DFT results

- tetragonal B2 Nb2 Ta1 (P4/mbm, #127), (001) biaxial strain, ε = +3%: vdW-DF-C09 average DOS within approximately ±0.2 eV of the Fermi level 0.322 states/eV per atom
- tetragonal Ag1 Ga1 Se1 Te1 (P4mm, #99), constrained to the InGaSeTe lattice: r²SCAN (remark: doubtful) average DOS within approximately ±0.2 eV of the Fermi level 0.482 states/eV per atom
- monoclinic Ba1 Sb6 Zr1 (C2/m, #12), (001) biaxial strain, ε = -2.4%: RPBE average DOS within approximately ±0.2 eV of the Fermi level 0.322 states/eV per atom
- ZrTiSi2 (Pmn21), -4.5% biaxial strain in the (001) plane: revPBE average DOS within approximately ±0.2 eV of the Fermi level 0.333 states/eV per atom
- orthorhombic Al1 Cu1 Rh1 (Pmmm, #47): PBEsol average DOS within approximately ±0.2 eV of the Fermi level 0.382 states/eV per atom, mean Fermi speed 7.066 10⁵ m/s, Hill-averaged shear modulus G_H 53.25 GPa, E_Hill 141.7 GPa, Poisson's ratio (Voigt–Reuss–Hill average) 0.330, longitudinal acoustic velocity (polycrystalline average) 5.555 km/s
- In2Ga2SeTe3 (Pmm2): PBE average DOS within approximately ±0.2 eV of the Fermi level 0.419 states/eV per atom
- hexagonal N4 Nb3 Ta1 (P-6m2, #187), +1.5% uniaxial strain parallel to [0001]: PBEsol (remark: doubtful) average DOS within approximately ±0.2 eV of the Fermi level 0.080 states/eV per atom
- NbNi3 (I4/mmm), at 6 GPa: PBEsol average DOS within approximately ±0.2 eV of the Fermi level 0.405 states/eV per atom, mean Fermi speed 4.125 10⁵ m/s
- orthorhombic Hf3 Mo1 N2 (Imm2, #44): PBE average DOS within approximately ±0.2 eV of the Fermi level 0.513 states/eV per atom
- Fe3Co2Mn (P-3m1), +2% biaxial strain in the (10-10) plane: PBEsol average DOS within approximately ±0.2 eV of the Fermi level 0.950 states/eV per atom, degree of spin polarisation around E_F 32.71 %, maximum spin magnetic moment on a single atom 2.666 μB, E(ε) − E(0) 10.01 meV atom⁻¹, mean in-plane stress σ_∥ (positive = tensile) 7.012 GPa
- Cd2SeTe (R-3m), +1.5% shear strain between [1-100] and [0001]: PBEsol average DOS within approximately ±0.2 eV of the Fermi level 0.324 states/eV per atom, mean Fermi speed 4.689 10⁵ m/s, E(ε) − E(0) 0.586 meV atom⁻¹, shear stress τ 0.501 GPa
- trigonal Al1 As1 B1 N1 (P3m1, #156): rVV10 (remark: doubtful) average DOS within approximately ±0.2 eV of the Fermi level 0.175 states/eV per atom
- rhombohedral Co1 Ru1 (R-3m, #166), strained +3.38% in shear between [11-20] and [0001]: PBEsol (remark: not the ground state) average DOS within approximately ±0.2 eV of the Fermi level 1.379 states/eV per atom, mean Fermi speed 4.051 10⁵ m/s, degree of spin polarisation around E_F -8.04 %, maximum spin magnetic moment on a single atom 0.928 μB, E(ε) − E(0) 6.419 meV atom⁻¹, shear stress τ 5.095 GPa
- rhombohedral N4 Nb1 Ta1 Ti2 (R3m, #160): LAK average DOS within approximately ±0.2 eV of the Fermi level 0.422 states/eV per atom
- orthorhombic Co3 Mn5 N2 (Pmm2, #25), strained +1.2% in shear between [010] and [100]: LDA (remark: doubtful) average DOS within approximately ±0.2 eV of the Fermi level 0.811 states/eV per atom, degree of spin polarisation around E_F 30.33 %, maximum spin magnetic moment on a single atom 2.613 μB, E(ε) − E(0) 0.562 meV atom⁻¹, shear stress τ 1.546 GPa
- hexagonal C1 Ca2 Sb2 Y2 (P-6m2, #187), constrained to the Ca2Y2CAs2 lattice: PBE (remark: doubtful) average DOS within approximately ±0.2 eV of the Fermi level 0.119 states/eV per atom
- tetragonal Ag2 Al1 Cu1 (P4/mmm, #123), under 4 GPa: PBEsol average DOS within approximately ±0.2 eV of the Fermi level 0.281 states/eV per atom, mean Fermi speed 11.08 10⁵ m/s
- tetragonal Al1 Cd1 Zn1 (P4mm, #99): LDA average DOS within approximately ±0.2 eV of the Fermi level 0.262 states/eV per atom, mean Fermi speed 10.94 10⁵ m/s
- tetragonal Al4 W1 (I4/m, #87): PBEsol average DOS within approximately ±0.2 eV of the Fermi level 0.519 states/eV per atom
- trigonal Re1 Se2 Te2 W1 (P3m1, #156): rVV10 average DOS within approximately ±0.2 eV of the Fermi level 0.551 states/eV per atom, degree of spin polarisation around E_F 37.91 %, maximum spin magnetic moment on a single atom 0.495 μB
- hexagonal Mo1 Re1 S2 Se2 (P-6m2, #187): PBE average DOS within approximately ±0.2 eV of the Fermi level 0.430 states/eV per atom, degree of spin polarisation around E_F 18.41 %, maximum spin magnetic moment on a single atom 0.453 μB
- MoFeGe (P-62m): r²SCAN (remark: not the ground state) average DOS within approximately ±0.2 eV of the Fermi level 0.652 states/eV per atom, degree of spin polarisation around E_F -25.52 %, maximum spin magnetic moment on a single atom 2.353 μB
- calcite-type vanadium borate, (0001) biaxial strain, ε = -1.2%: PBE average DOS within approximately ±0.2 eV of the Fermi level 0.382 states/eV per atom, degree of spin polarisation around E_F 100 %, maximum spin magnetic moment on a single atom 1.902 μB
- tetragonal Hg1 S1 Sn1 Te1 (P4/mmm, #123), under 1.5 GPa: r²SCAN average DOS within approximately ±0.2 eV of the Fermi level 0.364 states/eV per atom
- trigonal Cd1 Mg1 (P3m1, #156), (0001) biaxial strain, ε = +1.5%: PBE+SOC (remark: doubtful: the k-mesh, or the interpolation on it, may be too coarse) average DOS within approximately ±0.2 eV of the Fermi level 0.409 states/eV per atom
- tetragonal As2 Ba1 Ni1 Pd1 (I-4m2, #119), (110) biaxial strain, ε = +1%: PBEsol average DOS within approximately ±0.2 eV of the Fermi level 0.711 states/eV per atom, E(ε) − E(0) 0.741 meV atom⁻¹, mean in-plane stress σ_∥ (positive = tensile) 0.585 GPa
- trigonal Au1 Ga1 Se2 (P3m1, #156): PBE average DOS within approximately ±0.2 eV of the Fermi level 0.272 states/eV per atom
- tetragonal Ag1 Pt2 Zn1 (P4/mmm, #123), (001) biaxial strain, ε = -3%: rSCAN (remark: doubtful) average DOS within approximately ±0.2 eV of the Fermi level 0.465 states/eV per atom, mean Fermi speed 5.693 10⁵ m/s
- tetragonal Fe1 Ni1 (P4mm, #99), (001) biaxial strain, ε = -1%: PBEsol average DOS within approximately ±0.2 eV of the Fermi level 0.754 states/eV per atom, degree of spin polarisation around E_F -45.75 %, maximum spin magnetic moment on a single atom 2.667 μB [experiment: unstrained Fe0.5Ni0.5 (alloy, Fm-3m): ordered moment = 2.54 μB (single crystal, for Fe, 300 K, disordered, neutron scattering)]
- orthorhombic Cu3 Ni3 Sn2 (Amm2, #38), (100) biaxial strain, ε = +1.2%: PBE average DOS within approximately ±0.2 eV of the Fermi level 0.565 states/eV per atom, E(ε) − E(0) 2.203 meV atom⁻¹, mean in-plane stress σ_∥ (positive = tensile) 2.261 GPa
- Sr2GaAl2Ge (Pmm2), +1.5% biaxial strain in the (100) plane: LAK average DOS within approximately ±0.2 eV of the Fermi level 0.275 states/eV per atom
- tetragonal LuNi2B2C (lutetium nickel borocarbide) (I4/mmm, #139), +3.6% biaxial strain parallel to (110), zero out-of-plane strain: optB88-vdW average DOS within approximately ±0.2 eV of the Fermi level 0.518 states/eV per atom, E(ε) − E(0) 36.84 meV atom⁻¹, mean in-plane stress σ_∥ (positive = tensile) 14.24 GPa